Simulation summary

crystal, symmetry, method, result
CaNiGe2O6, C2/c, r2SCAN+U, rms displacement along one axis at 0 K (Ca) 0.048 Å; rms displacement along one axis at 0 K (Ni) 0.040 Å; rms displacement along one axis at 0 K (Ge) 0.035 Å; rms displacement along one axis at 0 K (O) 0.056 Å
ZrOS, P213, r²SCAN, rms displacement along one axis at 0 K (Zr) 0.034 Å; rms displacement along one axis at 0 K (O) 0.054 Å; rms displacement along one axis at 0 K (S) 0.047 Å
LiMn4O8, P212121, r2SCAN+U, rms displacement along one axis at 0 K (Li) 0.080 Å; rms displacement along one axis at 0 K (Mn) 0.036 Å; rms displacement along one axis at 0 K (O) 0.051 Å
KBa4Sb3O, I4/mcm, r2SCAN+rVV10, rms displacement along one axis at 0 K (K) 0.069 Å; rms displacement along one axis at 0 K (Ba) 0.042 Å; rms displacement along one axis at 0 K (Sb) 0.043 Å; rms displacement along one axis at 0 K (O) 0.066 Å
LiHF2, R-3m, r²SCAN, rms displacement along one axis at 0 K (Li) 0.089 Å; rms displacement along one axis at 0 K (H) 0.124 Å; rms displacement along one axis at 0 K (F) 0.067 Å
Ag2MnSnS4, I-4, r²SCAN, rms displacement along one axis at 0 K (Ag) 0.058 Å; rms displacement along one axis at 0 K (Mn) 0.053 Å; rms displacement along one axis at 0 K (Sn) 0.041 Å; rms displacement along one axis at 0 K (S) 0.056 Å
α-B6O, -, r²SCAN, rms displacement along one axis at 0 K (B) 0.048 Å; rms displacement along one axis at 0 K (O) 0.046 Å
SrTm2O4, Pnma, r²SCAN, rms displacement along one axis at 0 K (Sr) 0.039 Å; rms displacement along one axis at 0 K (Tm) 0.029 Å; rms displacement along one axis at 0 K (O) 0.055 Å
Tb3ONSe2, C2/m, r²SCAN, rms displacement along one axis at 0 K (Tb) 0.032 Å; rms displacement along one axis at 0 K (O) 0.054 Å; rms displacement along one axis at 0 K (N) 0.054 Å; rms displacement along one axis at 0 K (Se) 0.042 Å
Zr2Fe3Si, P63/mmc, r²SCAN, rms displacement along one axis at 0 K (Zr) 0.035 Å; rms displacement along one axis at 0 K (Fe) 0.038 Å; rms displacement along one axis at 0 K (Si) 0.047 Å
Zr3Rh4, R-3, r²SCAN, rms displacement along one axis at 0 K (Zr) 0.039 Å; rms displacement along one axis at 0 K (Rh) 0.040 Å
BaCaVO(PO4)2, P21/c, r2SCAN+U, rms displacement along one axis at 0 K (Ba) 0.040 Å; rms displacement along one axis at 0 K (Ca) 0.048 Å; rms displacement along one axis at 0 K (V) 0.039 Å; rms displacement along one axis at 0 K (P) 0.041 Å; rms displacement along one axis at 0 K (O) 0.060 Å
GdGaO3, Pnma, r²SCAN, rms displacement along one axis at 0 K (Gd) 0.031 Å; rms displacement along one axis at 0 K (Ga) 0.035 Å; rms displacement along one axis at 0 K (O) 0.054 Å
La2MgPtO6, R-3, r²SCAN, rms displacement along one axis at 0 K (La) 0.035 Å; rms displacement along one axis at 0 K (Mg) 0.047 Å; rms displacement along one axis at 0 K (Pt) 0.025 Å; rms displacement along one axis at 0 K (O) 0.060 Å
V4Co5Sb5, I-4, r²SCAN, rms displacement along one axis at 0 K (V) 0.039 Å; rms displacement along one axis at 0 K (Co) 0.037 Å; rms displacement along one axis at 0 K (Sb) 0.032 Å
AgScF4, P21/c, r²SCAN, rms displacement along one axis at 0 K (Ag) 0.062 Å; rms displacement along one axis at 0 K (Sc) 0.045 Å; rms displacement along one axis at 0 K (F) 0.072 Å